First-principles data

FrK2F3 (No. 164)
functional: DFT (r2SCAN)
volume: 22 A^3/atom

VMoMn4 (C2)
functional: DFT (r2SCAN)
bulk modulus B: 96 GPa

Sc4C2F3 (No. 164)
functional: r2SCAN+rVV10
average Bader volume per Sc atom: 9.9 Å3
average Bader volume per C atom: 16.6 Å3
average Bader volume per F atom: 14.4 Å3

SrNiSb (No. 187)
functional: r2SCAN+rVV10
CIELAB lightness: 72
a* value: -12
b* value: 24
C*ab: 27